Q: What does B3LYP-D4/C-PCM give for the intermediate in the aqueous cleavage of the Si-Si bond of Si(SiH3)F2-SiH3 (a cluster model of silicon) by HF with HCl (3 further explicit waters, etchant at 1 mol/L, its parts already together, associative path; at this point: adduct)?
A: The r(Si–Si_leaving) is 2.351 Å.

Q: What does B3LYP-D4/C-PCM give for the third transition state in the aqueous cleavage of the Si-Si bond of Si(OH)3-SiH3 (a cluster model of silicon) by F⁻ (4 further explicit waters, etchant at 1 mol/L, associative path; at this point: H transfer)?
A: The r(Si–Si_leaving) is 4.084 Å and the imaginary frequency (absolute value) is 867 cm⁻¹.

Q: What does B3LYP-D4/C-PCM give for the first transition state in the aqueous oxidation of the Si-Si bond of SiHF2-SiH3 (a cluster model of silicon) by peracetic acid (3 further explicit waters, etchant at 1 mol/L, multistep oxidation; at this point: Si-O forms and H transfer)?
A: The r(Si–Si_leaving) is 2.348 Å, the imaginary frequency (absolute value) is 367 cm⁻¹, the bond-forming Si–O distance is 2.068 Å and the bond angle between the attacking and departing groups is 90 deg.

Task: estimate the B3LYP-D4/C-PCM result for the intermediate in the aqueous oxidation of the Si-Si bond of SiH2(OH)-SiF3 (a cluster model of silicon) by H2O2 (3 further explicit waters, etchant at 1 mol/L, multistep oxidation; at this point: with the bond whole).
Answer: r(Si–Si_leaving) 2.344 Å

Q: What does ωB97X-D3(BJ) give for the reactant complex of the gas-phase oxidative addition Ru(dmbd)(CO)2 + Si2H6 → Ru(SiH3)2(dmbd)(CO)2 (singlet; dmbd: 2,3-dimethylbutadiene)?
A: The Si–Si distance (breaking bond) is 2.34 Å, the Mayer bond order of the breaking Si–Si bond is 0.93, the Ru-Si distance, shorter of the reaction's new bonds is 2.43 Å, the Mayer bond order (MBO) of the shorter Ru–Si bond made in the reaction is 0.68, the Ru···Si separation for the longer bond made in the reaction is 3.98 Å and the Ru–Si bond order (Mayer) for the longer of the bonds formed in the reaction is 0.00.

Task: estimate the ωB97X-D3(BJ) result for the gas-phase oxidative addition Cu(hfac) + Si2H6 → Cu(SiH3)2(hfac) (hfac: hexafluoroacetylacetonate) (remark: the bond is only partly broken in the product).
Answer: Si···Si separation in the product (cleaved bond) 2.56 Å, Si–Si Mayer bond order in the product (cleaved bond) 0.53, Cu-Si distance in the product (new bond) 2.30 Å, Mayer's bond order for the new copper-silicon bond in the reaction product 0.60 and Hirshfeld charge of the copper atom in the product 0.40 e

Task: estimate the B3LYP-D4/C-PCM result for the second intermediate in the aqueous cleavage of the Si-Si bond of SiH2F-SiH3 (a cluster model of silicon) by HF2⁻ (3 further explicit waters, etchant at 1 mol/L, associative path; at this point: with the bond broken and a new group on the center).
Answer: r(Si–Si_leaving) 3.818 Å

Task: estimate the B3LYP-D4/C-PCM result for the first transition state in the aqueous oxidation of the Si-Si bond of SiH(OH)2-SiH3 (a cluster model of silicon) by HO2⁻ (3 further explicit waters, etchant at 1 mol/L, multistep oxidation; at this point: Si-O forms).
Answer: r(Si–Si_leaving) 2.351 Å, imaginary frequency (absolute value) 82 cm⁻¹, bond-forming Si–O distance 2.225 Å and bond angle between the attacking and departing groups 79 deg

Q: What does B3LYP-D4/C-PCM give for the first transition state in the aqueous oxidation of the Si-Si bond of Si(SiH3)(OH)2-SiH3 (a cluster model of silicon) by peracetic acid with HF (3 further explicit waters, etchant at 1 mol/L, its parts already together, multistep oxidation; at this point: Si-O forms and H transfer)?
A: The r(Si–Si_leaving) is 2.357 Å, the imaginary frequency (absolute value) is 124 cm⁻¹, the bond-forming Si–O distance is 2.234 Å and the bond angle between the attacking and departing groups is 78 deg.

Q: What does B3LYP-D4/C-PCM give for the second transition state in the aqueous cleavage of the Si-Si bond of SiH(OSiH3)(SiH3)-SiH3 (a cluster model of silicon's native oxide) by water (3 further explicit waters, in pure water, associative path; at this point: H transfer)?
A: The r(Si–Si_leaving) is 2.348 Å and the imaginary frequency (absolute value) is 249 cm⁻¹.

Task: estimate the B3LYP-D4/C-PCM result for the second intermediate in the aqueous cleavage of the Si-Si bond of Si(OSiH3)(SiH3)2-SiH3 (a cluster model of silicon under its native oxide) by F⁻ (3 further explicit waters, etchant at 1 mol/L, associative path; at this point: with the bond broken and a new group on the center).
Answer: r(Si–Si_leaving) 3.290 Å, d(Si–F) of the new bond 1.664 Å and angle of the new bond relative to the bond to the leaving group 173 deg

Q: What does B3LYP-D4/C-PCM give for the second intermediate in the aqueous oxidation of the Si-Si bond of Si(OH)-Si at a corner of a ten-atom cage cut from silicon and capped with H, as on a (111) face (a cluster model of silicon) by H2O2 (3 further explicit waters, etchant at 1 mol/L, multistep oxidation; at this point: adduct)?
A: The r(Si–Si_leaving) is 2.449 Å.